We ran r2SCAN meta-GGA on Au10Al2Bi (No. 69) and found that its unscreened plasma energy of free electrons is 5.17 eV, its least unscreened plasma energy over polarisations is 4.55 eV, its plasmonic quality −ε1/ε2 at 633 nm is 0.91, its sunlight absorbed by an opaque piece is 27 %, its daylight through a 10 nm film is 26 % and its width of hyperbolic range is 0.00 eV.
When V5Mo4Zn (P4/mmm) is calculated with r2SCAN meta-GGA, the unscreened plasma energy of free electrons is 4.59 eV, the least unscreened plasma energy over polarisations is 2.78 eV, the lowest plasmon is 11.83 eV, the plasmonic quality −ε1/ε2 at 633 nm is 0.09, the sunlight absorbed by an opaque piece is 35 % and the daylight through a 10 nm film is 16 %.
We ran r2SCAN meta-GGA on Mg5Rh2Pt (No. 55) and found that its unscreened plasma energy of free electrons is 3.74 eV, its least unscreened plasma energy over polarisations is 3.45 eV, its lowest plasmon is 13.64 eV, its plasmonic quality −ε1/ε2 at 633 nm is 0.15, its sunlight absorbed by an opaque piece is 38 % and its daylight through a 10 nm film is 26 %.
When LaPtCu4 (F-43m) is calculated with r2SCAN meta-GGA, the unscreened plasma energy of free electrons is 4.15 eV, the lowest plasmon is 11.21 eV, the plasmonic quality −ε1/ε2 at 633 nm is 0.05, the sunlight absorbed by an opaque piece is 41 %, the daylight through a 10 nm film is 29 % and the mean interband ε2 from 800 to 2500 nm is 41.
We ran r2SCAN meta-GGA on SrAuAl (No. 129) and found that its unscreened plasma energy of free electrons is 4.97 eV, its least unscreened plasma energy over polarisations is 1.96 eV, its lowest plasmon is 8.74 eV, its sunlight absorbed by an opaque piece is 39 %, its daylight through a 10 nm film is 23 % and its width of hyperbolic range is 0.33 eV.
When Au5Zn (No. 65) is calculated with r2SCAN meta-GGA, the unscreened plasma energy of free electrons is 7.72 eV, the least unscreened plasma energy over polarisations is 7.33 eV, the plasmonic quality −ε1/ε2 at 633 nm is 2.5, the sunlight absorbed by an opaque piece is 22 %, the daylight through a 10 nm film is 50 % and the width of hyperbolic range is 0.00 eV.
When Y5ZnS4 (I4/m) is calculated with r2SCAN meta-GGA, the unscreened plasma energy of free electrons is 2.71 eV, the lowest plasmon is 15.30 eV, the plasmonic quality −ε1/ε2 at 633 nm is 0.39, the sunlight absorbed by an opaque piece is 49 %, the daylight through a 10 nm film is 46 % and the width of hyperbolic range is 0.00 eV.
We ran r2SCAN meta-GGA on CrCo2Ir (No. 63) and found that its unscreened plasma energy of free electrons is 3.93 eV, its least unscreened plasma energy over polarisations is 3.57 eV, its plasmonic quality −ε1/ε2 at 633 nm is 0.05, its sunlight absorbed by an opaque piece is 33 %, its daylight through a 10 nm film is 9 % and its width of hyperbolic range is 0.00 eV.
We ran r2SCAN meta-GGA on rutile niobium dioxide and found that its unscreened plasma energy of free electrons is 4.59 eV, its least unscreened plasma energy over polarisations is 3.07 eV, its lowest plasmon is 2.96 eV, its width of clear window above plasmon is 0.72 eV, its plasmonic quality −ε1/ε2 at 633 nm is 0.28 and its sunlight absorbed by an opaque piece is 56 %.
We ran r2SCAN meta-GGA on TiRhSn (P-62m) and found that its unscreened plasma energy of free electrons is 1.41 eV, its lowest plasmon is 12.73 eV, its sunlight absorbed by an opaque piece is 45 %, its daylight through a 10 nm film is 16 % and its mean interband ε2 from 800 to 2500 nm is 28.
We ran r2SCAN meta-GGA on ScGa2Al3 (No. 15) and found that its unscreened plasma energy of free electrons is 5.75 eV, its least unscreened plasma energy over polarisations is 5.18 eV, its lowest plasmon is 14.95 eV, its plasmonic quality −ε1/ε2 at 633 nm is 0.35, its sunlight absorbed by an opaque piece is 28 % and its daylight through a 10 nm film is 11 %.
We ran r2SCAN meta-GGA on LaHfPd2 (No. 123) and found that its unscreened plasma energy of free electrons is 4.98 eV, its least unscreened plasma energy over polarisations is 3.76 eV, its lowest plasmon is 11.55 eV, its plasmonic quality −ε1/ε2 at 633 nm is 0.24, its sunlight absorbed by an opaque piece is 42 % and its daylight through a 10 nm film is 35 %.
We ran r2SCAN meta-GGA on ScRhIrZn (No. 47) and found that its unscreened plasma energy of free electrons is 5.48 eV, its least unscreened plasma energy over polarisations is 5.10 eV, its lowest plasmon is 13.08 eV, its sunlight absorbed by an opaque piece is 44 %, its daylight through a 10 nm film is 23 % and its width of hyperbolic range is 0.00 eV.
We ran r2SCAN meta-GGA on BaSn4 (No. 139) and found that its unscreened plasma energy of free electrons is 5.72 eV, its least unscreened plasma energy over polarisations is 1.76 eV, its lowest plasmon is 11.25 eV, its sunlight absorbed by an opaque piece is 36 %, its daylight through a 10 nm film is 19 % and its width of hyperbolic range is 0.69 eV.
When AgCu2O4 (No. 88) is calculated with r2SCAN meta-GGA, the unscreened plasma energy of free electrons is 2.05 eV, the least unscreened plasma energy over polarisations is 1.60 eV, the sunlight absorbed by an opaque piece is 56 %, the daylight through a 10 nm film is 30 %, the width of hyperbolic range is 0.00 eV and the mean interband ε2 from 800 to 2500 nm is 9.3.
When Ti6Ni16Si7 G-phase is calculated with r2SCAN meta-GGA, the unscreened plasma energy of free electrons is 1.95 eV, the lowest plasmon is 19.81 eV, the sunlight absorbed by an opaque piece is 41 %, the daylight through a 10 nm film is 21 % and the mean interband ε2 from 800 to 2500 nm is 45.
When Hf2In (I4/mmm) is calculated with r2SCAN meta-GGA, the unscreened plasma energy of free electrons is 4.56 eV, the least unscreened plasma energy over polarisations is 3.80 eV, the lowest plasmon is 13.87 eV, the sunlight absorbed by an opaque piece is 46 %, the daylight through a 10 nm film is 19 % and the width of hyperbolic range is 0.00 eV.
When Ba2In5Ga3 (No. 115) is calculated with r2SCAN meta-GGA, the unscreened plasma energy of free electrons is 3.58 eV, the least unscreened plasma energy over polarisations is 1.94 eV, the lowest plasmon is 10.98 eV, the plasmonic quality −ε1/ε2 at 633 nm is 0.04, the sunlight absorbed by an opaque piece is 37 % and the daylight through a 10 nm film is 16 %.
When HfZrB3 (Cmcm) is calculated with r2SCAN meta-GGA, the unscreened plasma energy of free electrons is 4.10 eV, the least unscreened plasma energy over polarisations is 3.60 eV, the lowest plasmon is 21.08 eV, the sunlight absorbed by an opaque piece is 49 %, the daylight through a 10 nm film is 25 % and the width of hyperbolic range is 0.00 eV.
When Y8ZnSe4S3 (R-3m) is calculated with r2SCAN meta-GGA, the unscreened plasma energy of free electrons is 3.39 eV, the least unscreened plasma energy over polarisations is 2.86 eV, the lowest plasmon is 16.92 eV, the plasmonic quality −ε1/ε2 at 633 nm is 0.50, the sunlight absorbed by an opaque piece is 47 % and the daylight through a 10 nm film is 58 %.
We ran r2SCAN meta-GGA on YPdSi3 (No. 10) and found that its unscreened plasma energy of free electrons is 3.93 eV, its least unscreened plasma energy over polarisations is 2.48 eV, its lowest plasmon is 17.11 eV, its sunlight absorbed by an opaque piece is 46 %, its daylight through a 10 nm film is 25 % and its width of hyperbolic range is 0.00 eV.
When ZrTi2NbN4 (P2/m) is calculated with r2SCAN meta-GGA, the unscreened plasma energy of free electrons is 6.93 eV, the least unscreened plasma energy over polarisations is 6.45 eV, the lowest plasmon is 15.31 eV, the plasmonic quality −ε1/ε2 at 633 nm is 3.4, the sunlight absorbed by an opaque piece is 19 % and the daylight through a 10 nm film is 58 %.
When Mg2Ir2Al (No. 127) is calculated with r2SCAN meta-GGA, the unscreened plasma energy of free electrons is 4.02 eV, the least unscreened plasma energy over polarisations is 2.62 eV, the lowest plasmon is 14.59 eV, the interband onset is 0.71 eV, the sunlight absorbed by an opaque piece is 50 % and the daylight through a 10 nm film is 23 %.
When Y2Rh2Sb (No. 71) is calculated with r2SCAN meta-GGA, the unscreened plasma energy of free electrons is 3.67 eV, the least unscreened plasma energy over polarisations is 2.53 eV, the lowest plasmon is 13.39 eV, the sunlight absorbed by an opaque piece is 48 %, the daylight through a 10 nm film is 25 % and the width of hyperbolic range is 0.11 eV.